LDA run on (100) SrAg4 surface in I4/mmm, tetragonal, 8.6 Å film (remark: doubtful) finished: electronic DOS in a window of about ±0.2 eV centered on the Fermi energy = 0.393 states/eV per atom
vdW-DF3-opt1 run on (111) L12 TaRh3 surface, 4.4 Å film finished: electronic DOS in a window of about ±0.2 eV centered on the Fermi energy = 1.096 states/eV per atom
rev-vdW-DF2 run on Cu4As in I4/m, tetragonal finished: electronic DOS in a window of about ±0.2 eV centered on the Fermi energy = 0.294 states/eV per atom
HSE06 run on RuNiCu2 in R3m, rhombohedral (remark: doubtful: the cells may be in different spin or electronic states, so their differences needn't come from the stated change) finished: electronic DOS in a window of about ±0.2 eV centered on the Fermi energy = 0.530 states/eV per atom
HSEsol run on TiV2 in I4/mmm, tetragonal finished: electronic DOS in a window of about ±0.2 eV centered on the Fermi energy = 0.995 states/eV per atom, mean Fermi speed = 3.676 10⁵ m/s
r²SCAN run on (100) BaPtNiAl5 surface in Imm2, orthorhombic, 4.1 Å film finished: electronic DOS in a window of about ±0.2 eV centered on the Fermi energy = 0.479 states/eV per atom
r²SCAN+SOC run on SrPt2CuSi2 in P-3m1, (10-10) surface, 3.6 Å film finished: electronic DOS in a window of about ±0.2 eV centered on the Fermi energy = 0.612 states/eV per atom
r²SCAN+SOC run on CoNi2Se4 in C2/m, (001) surface, 5.3 Å film finished: electronic DOS in a window of about ±0.2 eV centered on the Fermi energy = 0.747 states/eV per atom
MS-PBEl run on (101) Zr4VN4 surface in I4/m, tetragonal, 7.6 Å film finished: electronic DOS in a window of about ±0.2 eV centered on the Fermi energy = 0.692 states/eV per atom
PBEsol run on Rh2Pt in I4/mmm, (100) surface, 8.1 Å film finished: electronic DOS in a window of about ±0.2 eV centered on the Fermi energy = 1.826 states/eV per atom
r²SCAN+SOC run on (11-20) Hf2PdP2 surface in P6_3/mmc, hexagonal, 7.8 Å film finished: electronic DOS in a window of about ±0.2 eV centered on the Fermi energy = 0.348 states/eV per atom
vdW-DF-C09 run on (001) SrMg2Pt surface in Cmcm, orthorhombic, 8.1 Å film finished: electronic DOS in a window of about ±0.2 eV centered on the Fermi energy = 0.550 states/eV per atom
r²SCAN run on (100) CaTi2Ir2 surface in I4/mmm, tetragonal, 8.4 Å film finished: electronic DOS in a window of about ±0.2 eV centered on the Fermi energy = 0.957 states/eV per atom
r²SCAN+D3(BJ) run on (11-20) Sc2TeSe surface in R-3m, rhombohedral, 13.8 Å film finished: electronic DOS in a window of about ±0.2 eV centered on the Fermi energy = 0.613 states/eV per atom
r²SCAN run on Ta2Mo3 in R-3m, (0001) surface, 13.9 Å film finished: electronic DOS in a window of about ±0.2 eV centered on the Fermi energy = 0.730 states/eV per atom
PBEsol run on LaPt4CuGa2 in R-3m finished: electronic DOS in a window of about ±0.2 eV centered on the Fermi energy = 0.415 states/eV per atom